- Ca4PtGa3 (space group Pmm2): r2SCAN electrons per atom (filled shells, Pt 5d) 9.3, band centre from the Fermi level (filled shells, Pt 5d) -3.32 eV, electrons per atom (filled shells, Ga 4s) 1.4, band centre from the Fermi level (filled shells, Ga 4s) -6.10 eV, electrons per atom (filled shells, Ga 4p) 2.9, band centre from the Fermi level (filled shells, Ga 4p) -1.82 eV
- BiUTe (space group P4/nmm, tetragonal): HSE06 calculated band gap 0.0 eV
- Cs2Ti(IO3)6 (space group R-3, rhombohedral): r2SCAN electrons per atom (filled shells, O 2p) 4.9, band centre from the valence band top (filled shells, O 2p) -2.20 eV
- SrCuZn2Al (space group Imm2, orthorhombic): r2SCAN resistivity times mean free path along worst axis 16.1 ×10⁻¹⁶ Ω m²
- ScTaPt6 (space group P4/mmm, tetragonal): r2SCAN (remark: metallic, and in good metals electrons carry most of the heat) bulk over shear modulus 2.09, longitudinal sound speed 4.68 km/s, transverse sound speed 2.53 km/s, mean sound speed 2.83 km/s, Debye temperature 336 K, minimum lattice thermal conductivity 0.86 W/(m K)
- V6CoAu (space group Pm-3): r2SCAN unscreened plasma energy of free electrons 2.47 eV, least unscreened plasma energy over polarisations 2.35 eV, lowest plasmon 11.43 eV, plasmonic quality −ε1/ε2 at 633 nm 0.32, sunlight absorbed by an opaque piece 33 %, daylight through a 10 nm film 13 %
- CrUO4 (space group Pbcn, orthorhombic): r2SCAN+U mean Bader charge (Cr) 1.90 e, mean Bader charge (U) 2.91 e, mean Bader charge (O) -1.20 e
- HfCoNiGa (space group F-43m, cubic): r2SCAN magnetisation 0.42 T, spin polarisation at Fermi level 63 %
- CaCuScTe2S (space group Cmcm): r2SCAN distance to the next valence band 0.02 eV
- LiScNiGe (space group F-43m, cubic): r2SCAN distance to the next valence band 0.26 eV
- Ca3Mg2In9 (space group Immm, orthorhombic): r2SCAN elastic constant (C44) 21.9 GPa, elastic constant (C55) 20.1 GPa, elastic constant (C66) 16.3 GPa
- Tl2VBrCl5 (space group Imm2, orthorhombic): r2SCAN+U+rVV10 energy above hull 18 meV/atom, density 5.13 g/cm³, formation energy with spin-orbit coupling -1.172 eV/atom
- La3RuAg (space group P-1, triclinic): r2SCAN field gradient Vzz (Ru) -12.4 ×10²¹ V/m², field gradient's asymmetry (Ru) 0.93, quadrupole coupling size (Ru) 137 MHz, highest NQR line (Ru) 36.7 MHz, field gradient Vzz (Ag) 3.91 ×10²¹ V/m², field gradient's asymmetry (Ag) 0.73
- Ba3Ga5 (space group P6_3/mmc, hexagonal): r2SCAN plasma frequency 2.64 eV, rms Fermi velocity 4.45 ×10⁵ m/s, resistivity times mean free path 34.0 ×10⁻¹⁶ Ω m², lowest plasma frequency 2.42 eV, highest plasma frequency 3.03 eV, resistivity times mean free path along best axis 23.9 ×10⁻¹⁶ Ω m²
- YCo3Cu2 (space group P6/mmm, hexagonal): r2SCAN plasma frequency 3.28 eV, rms Fermi velocity 3.65 ×10⁵ m/s, resistivity times mean free path 18.1 ×10⁻¹⁶ Ω m², lowest plasma frequency 3.25 eV, highest plasma frequency 3.29 eV, resistivity times mean free path along best axis 15.6 ×10⁻¹⁶ Ω m²
- Ti4Rh3Pt2 (space group C2/m, monoclinic): r2SCAN calculated band gap with spin-orbit coupling 0.00 eV